Computed values

Formula  Symmetry  System  Functional  Remark  Result
trigonal HfZrSnSe₆  No. 156  neutral vacancy on the selenium sublattice (V_Se) (site 5 of 6), calculated in a cell of 36 atoms  r²SCAN+D3(BJ)  doubtful: the moment doesn't fit the electron count, so bands are partly filled on this k-mesh  net spin moment of the cell 1.778 μB; largest spin moment on one atom 0.257 μB
monoclinic Ga₃Al₂As₄Sb  No. 8  lead dopant on a gallium site (Pb_Ga) (site 1 of 3), 1 in every 9 substituted  PBE  doubtful  net spin moment of the cell 0.104 μB; largest spin moment on one atom 0.011 μB
GaAs  -  neutral gallium-on-arsenic antisite (Ga_As), calculated in a cell of 32 atoms  LDA  doubtful: the moment doesn't fit the electron count, so bands are partly filled on this k-mesh  net spin moment of the cell 0.885 μB; largest spin moment on one atom 0.112 μB
orthorhombic Sr₂TiO₄  No. 71  neutral vacancy on the oxygen sublattice (V_O) (site 3 of 3), 35-atom supercell at -0.75% (100) epitaxial strain  r2SCAN  doubtful: the moment doesn't fit the electron count, so bands are partly filled on this k-mesh  net spin moment of the cell 1.778 μB; largest spin moment on one atom 0.163 μB
tetragonal SnSi₃  No. 115  neutral vacancy on the silicon sublattice (V_Si) (next to 2 Si and 2 Sn), calculated in a cell of 32 atoms  PBE  doubtful  net spin moment of the cell 0.494 μB; largest spin moment on one atom 0.045 μB
tetragonal SiO₂  No. 141  silver dopant on a silicon site (Ag_Si), 1 in every 10 substituted  PBEsol  -  net spin moment of the cell 1 μB; largest spin moment on one atom 0.379 μB
GeSi3O8  C2  Ag substituting for Si (site 2 of 2), 1 in 6  LDA  -  net spin moment of the cell 1 μB; largest spin moment on one atom 0.112 μB
trigonal W₃MoSSe₇  No. 156  rhenium dopant on a tungsten site (Re_W) (site 3 of 3), 1 in every 9 substituted  LDA  doubtful  net spin moment of the cell 0.005 μB; largest spin moment on one atom 0.001 μB
tetragonal SrTiO₃  No. 123  nitrogen dopant on an oxygen site (N_O) (site 2 of 2), biaxial ε∥ = +1.5% on (001), doping level 1/18  PBE+U  -  net spin moment of the cell 1 μB; largest spin moment on one atom 0.662 μB
hexagonal NaCdP  No. 186  neutral phosphorus self-interstitial (Pᵢ), calculated in a cell of 24 atoms  LAK  -  net spin moment of the cell 0.992 μB; largest spin moment on one atom 0.166 μB
orthorhombic SnGeN₂  No. 46  aluminum dopant on a tin site (Al_Sn), 1 in every 8 substituted  PBEsol  doubtful  net spin moment of the cell 0.184 μB; largest spin moment on one atom 0.025 μB
MoSTe  -  bromine dopant on a tellurium site (Br_Te) in a sheet, 1 in every 12 substituted  HSE06  doubtful  net spin moment of the cell 1 μB